Formula  Space group  Functional  Mean energy of a set of vacancies [eV]
Cu5Sc3  P4/mmm, no. 123  PBEsol  1.45
Zn4Ni2Th3Ba3Si6  C2/m, no. 12  r²SCAN  1.91
AlBeMnMo2Nb2Si  Fmmm, no. 69  r²SCAN  2.67
TcSc2Si2  P4/mbm, no. 127  r²SCAN  2.76